First-principles data

Q: What does RPBE ΔSCF on r²SCAN+rVV10 geometries give for a surface Ru atom (bonded to O and 9 Ru, and to N of the adsorbate; 0.9 Å below the adsorbate-free surface's top heavy atom; one of 2 alike) beside intact adsorbed Hf(NEtMe)4 on (2×2)-O/Ru(0001) (0.25 ML, hcp hollow) (surface concentration Γ = 0.57 nm⁻²) (remark: its lab check passed, but had no case like this)?
A: The Ru 3d5/2 BE (vs. EF, one-point calibration to experiment) is 280.12 eV and the Ru 3d5/2 relative binding energy (substrate line set to zero) is 0.12 eV.